Simulation summary

Compound  Case  Functional  Remark  Result
reaction CH3OH* + Br* → CH3O* + HBr* on Mo(321) precovered with 6.3 Br per nm²  slab cell with a surface area of 1.11 nm²  r2SCAN+rVV10//rev-vdW-DF2  not checked against measurements  reaction energy (each species adsorbed separately) 0.81 eV
surface reaction O3_ads → O2_ads + O_ads on Ir(111) with 7.8 × 10¹⁴ cm⁻² of preadsorbed CO  slab cell with a surface area of 1.03 nm²  r2SCAN+rVV10//rev-vdW-DF2  not checked against measurements; the layer rearranges into a higher form than its reference, and a lower one may exist; an adsorbed state may be short-lived; it may split as it lands  reaction energy (each species adsorbed separately) -2.13 eV
c-[CCCH2CHCCHCH2CH]* + O* → c-[CCCHCH2CHCCHCH]* + OH* on Pt(111)  -  RPBE//rev-vdW-DF2  not checked against measurements  reaction energy (each species adsorbed separately) 0.12 eV
otherwise clean GaAs(110) surface  reaction H* + H* → H2(g) (recombinative desorption) at two bonded surface atoms (Al-H and As-H), in-plane supercell area 1.35 nm²  HSE06-D3(BJ)//r2SCAN+rVV10  not checked against measurements  reaction energy (to the separated products) 0.35 eV; reaction energy (to the adsorbed products, before desorption) 0.20 eV; desorption energy of the gaseous product 0.15 eV
the reaction Rh(acac)3* → Rh(acac)2* + acac* on Al/Rh-terminated RhAl(110)  acac: acetylacetonate  r2SCAN+rVV10//rev-vdW-DF2  this method puts whole depositions too far uphill  reaction energy (each species adsorbed separately) -2.02 eV
reaction Zr(MeCp)(CH3)* → Zr(CH3)* + (MeCp)* on Al-terminated D023-ZrAl3(110)  -  optB88-vdW//rev-vdW-DF2  this method puts whole depositions too far uphill  reaction energy (each species adsorbed separately) 1.45 eV
elementary step SiH3CH3* → SiH2CH3* + H* on the Si termination of CoSi2(111) at 5.4 nm⁻² Co precoverage  slab cell with a surface area of 1.12 nm²  r2SCAN+rVV10//rev-vdW-DF2  not checked against measurements; may include the slab's own magnetism; an adsorbed state may be short-lived; it may split as it lands  reaction energy (each species adsorbed separately) -1.11 eV
reaction Cu(hfac)(vtms)* + O* → Cu(vtms)* + CF3C(O)2CHC(CF3)O* on Cu(111)  hfac: hexafluoroacetylacetonate, vtms: vinyltrimethylsilane, SiC5H12  RPBE//rev-vdW-DF2  this method puts whole depositions too far uphill  reaction energy (each species adsorbed separately) 0.40 eV
reaction HI* → H* + I* on Rh(111) precovered with 1.3 hfac per nm²  1.57 nm² cell, hfac: hexafluoroacetylacetonate  RPBE//rev-vdW-DF2  not checked against measurements  reaction energy (each species adsorbed separately) -1.72 eV
SiH2I2* → SiHI2* + H* on Cl-precovered Ni/Si-terminated NiSi(111) (6.9 Cl/nm²)  slab cell with a surface area of 1.16 nm²  RPBE//rev-vdW-DF2  not checked against measurements; it may split as it lands; the layer rearranges into a higher form than its reference, and a lower one may exist  reaction energy (each species adsorbed separately) 1.16 eV
reaction SiClN(C(CH3)(NCH3))(CH3)* → SiN(C(CH3)(NCH3))(CH3)* + Cl* on Sc/Si-terminated ScSi(010) (axes c < a < b)  -  optB88-vdW//rev-vdW-DF2  not checked against measurements  reaction energy (each species adsorbed separately) -1.12 eV
F-terminated Ge(110) with one F per top-layer Ge atom  etch step (*Ge)GeF3 + Br2(g) → *GeBr + GeBrF3(g) (Br2 breaking the last Ge-Ge back bond; once the site has reacted with 2 F2), 1.36 nm² slab cell  RPBE//r2SCAN+rVV10  not checked against measurements  reaction energy (from the separated reactants to the separated products) -2.71 eV
amorphous SiOCN with 11% H (modelled as Si40O40N18C10H14)  reaction Si-C + HBr → Si-Br + H-C of one molecule with one Si-C bond, at one 1.86 Å bond picked as typical, with the attacked Si bonded to 2 O, 1 N and 1 C, and the leaving C to 2 H and 2 Si at angles of 109°, 110° and 112° to the bond  PBE0-D3(BJ) on r2SCAN+rVV10 geometries  the same calculation in r2SCAN+rVV10 missed its lab check on reaction energies; the glass is a bond-switching model  reaction energy (from the free gas and the empty glass, negative if favourable) -0.12 eV
reaction Ru(acac)2(CO)2* + O* → Ru(CH3C(O)CHC(CH2)O)(acac)(CO)2* + OH* on Ru(10-15)  acac: acetylacetonate  optB88-vdW//rev-vdW-DF2  this method puts whole depositions too far uphill  reaction energy (each species adsorbed separately) -1.36 eV
NH2* → NH* + H* on the Si-terminated Mo5Si3(110) surface  -  optB88-vdW//rev-vdW-DF2  not checked against measurements  reaction energy (each species adsorbed separately) -0.18 eV
dissociation of adsorbed CH3CH(CH3)CH(CH3)CH3 into adsorbed CH3CH(CH3)C(CH3)CH3 and H on the Al/Ru-terminated RuAl(110) surface  -  optB88-vdW//rev-vdW-DF2  not checked against measurements  reaction energy (each species adsorbed separately) 0.42 eV
clean 4H-SiC(11-20)  etch step CCl4(g) → CCl3 (on 1 Si) + Cl (on 1 Si), where the CCl3 is held only through its Cl, with no bond from its C to the surface (CCl4 breaking its C-Cl bond), 1.07 nm² slab cell  HSE06-D3(BJ)//r2SCAN+rVV10  not checked against measurements; a far lower form of the product probably exists  reaction energy (from the separated reactants to the product) -1.14 eV
amorphous Si3N4 with 4.3 NH2 and 4.3 NH per nm²  etch step (*N)2(*NH)SiF + HF(g) + NH3(g) → (*N)2SiF2 + *NH2 + NH3(g) (HF breaking the Si-N back bond (to *NH), with NH3 as the proton's relay), at the Si that starts bonded to F at 1.61, N at 1.70, N at 1.78 and N at 1.82 Å, whose 1.70 Å bond breaks, 1.16 nm² cell  rev-vdW-DF2//r2SCAN+rVV10  not checked against measurements; one patch of a glass that a learned potential made; one site of one small amorphous model; other bonds change too; the surface is metastable, as it has a lower form  reaction energy (from the separated reactants to the separated products, at the best site found) 1.08 eV
otherwise clean GaP(110)  reaction H* + H* → H2(g) (recombinative desorption) at two top atoms that face each other across a trough (Ga-H and P-H), A_cell = 1.25 nm²  rev-vdW-DF2//r2SCAN+rVV10  not checked against measurements  reaction energy (to the separated products) 0.04 eV
the reaction dmap* → CH3N(CH3)CH2C(CH3)O* + H* on Al-terminated Ni2Al3(10-11)  dmap: 1-dimethylamino-2-propoxide  RPBE//rev-vdW-DF2  not checked against measurements  reaction energy (each species adsorbed separately) 0.05 eV
AlClF2* → AlF2* + Cl* on the Al-terminated NiAl(100) surface  -  rev-vdW-DF2  this method puts whole depositions too far uphill  reaction energy (each species adsorbed separately) 0.01 eV
reaction CuI* → Cu* + I* on Al-terminated θ-CuAl2(001) precovered with 19.2 H per nm²  slab cell with a surface area of 1.46 nm²  r2SCAN+rVV10//rev-vdW-DF2  this method puts whole depositions too far uphill; the layer rearranges into a higher form than its reference, and a lower one may exist  reaction energy (each species adsorbed separately) -0.08 eV
otherwise clean Si0.5Ge0.5(001)-2×1 with its in-plane lattice constant fixed to that of Si (strain −2.0%)  reaction SiCl3* → SiCl2* + Cl* (decomposition of an adsorbed fragment; the group's Cl moves to a surface Si atom that is two bonds from its site, and its Si atom bonds to a surface Ge atom that is two bonds from its site) at the two atoms of one dimer (Si-SiCl3 and Si-Cl), in-plane supercell area 2.36 nm²  RPBE//r2SCAN+rVV10  not checked against measurements; one random arrangement of the alloy  reaction energy (to the product, at the best site found) -0.42 eV
Nb(110) surface, no adsorbates or surface termination groups  reaction TiCl4 → TiCl3* + Cl* (dissociative adsorption), in-plane supercell area 1.23 nm²  r2SCAN+rVV10  not checked against measurements; a structure isn't fully relaxed  reaction energy (from the separated reactants to the product) -4.38 eV; reaction energy (from the separated reactants to the product, at the best site found) -4.86 eV